Calculated properties

* W2B in I4/mcm, (101) surface, 5.4 Å film: DFT (PBEsol) specific surface energy 3.71 J m⁻²
* W2Fe3Si(10-10) surface in No. 194, 4.1-Å-thick slab: DFT (r2SCAN) (remark: doubtful) specific surface energy 3.28 J m⁻²
* LaPdP in P63/mmc, (11-20) surface, 6.3 Å film: PET-MAD-S 1.6 (machine-learned potential) specific surface energy 1.33 J m⁻²
* Ti2NbPd8 in C2/m, (001) surface, 6.0 Å film: hybrid DFT (HSE06) (remark: doubtful: it includes the strain energy of another functional's geometry) specific surface energy 1.82 J m⁻²
* TaPdZn2 in P4/mmm, (110) surface, 4.1 Å film: optB86b-vdW (remark: doubtful: it includes the strain energy of another functional's geometry) specific surface energy 1.79 J m⁻²
* WMn2Si(110) surface in No. 225, 8.1-Å-thick slab: HISS (remark: doubtful: it includes the strain energy of another functional's geometry) specific surface energy 2.03 J m⁻²
* DyAl in Pm-3m, (110) surface, 5.0 Å film: MACE-MPA-0 (machine-learned potential) specific surface energy 1.00 J m⁻²
* calcium carbonate(001) surface in No. 2, 6.2-Å-thick slab: r2SCAN+rVV10 (remark: doubtful) specific surface energy 0.53 J m⁻² [measured: CaCO3 (R-3c): surface energy 0.23 J/m² (experimental)]
* Hf6GaBi2(10-10) surface in No. 189, 19.7-Å-thick slab: hybrid DFT (HSE06) (remark: doubtful: it includes the strain energy of another functional's geometry) specific surface energy 1.50 J m⁻²
* CaYPt2(110) surface in No. 38, 10.0-Å-thick slab: DFT (r2SCAN) specific surface energy 0.97 J m⁻²
* ScZr2Au6(100) surface in No. 12, 4.3-Å-thick slab: HSE12s (remark: doubtful: it includes the strain energy of another functional's geometry) specific surface energy 1.72 J m⁻²
* Ta2Mo(10-10) surface in No. 164, 11.9-Å-thick slab: hybrid DFT (HSE06) (remark: doubtful: it includes the strain energy of another functional's geometry) specific surface energy 3.00 J m⁻²
* beta-germanium(IV) nitride(0001) surface in No. 176, 7.7-Å-thick slab: hybrid DFT (HSE06) specific surface energy 2.32 J m⁻²
* ordered Hf0.5Ti0.5S2(100) surface in No. 4, 17.4-Å-thick slab: DFT (r2SCAN) specific surface energy 0.54 J m⁻²
* TiRu5Si4 in P4/mmm, (101) surface, 11.5 Å film: hybrid DFT (HSE06) (remark: doubtful: it includes the strain energy of another functional's geometry) specific surface energy 2.80 J m⁻²
* Pb4SnS3Se2(010) surface in No. 8, 8.4-Å-thick slab: hybrid DFT (HSE06) specific surface energy 0.18 J m⁻²